Simulation summary

Task: estimate the HSEsol result for γ-SeO<sub>2</sub> (-1% biaxial strain in the (001) plane).
Answer: calculated band gap 5.1 eV

Q: What does HSE06 give for Al3 Co2 Cu1 in P4/mmm, tetragonal (-0.75% biaxial strain in the (100) plane)?
A: The calculated band gap is 0.0 eV.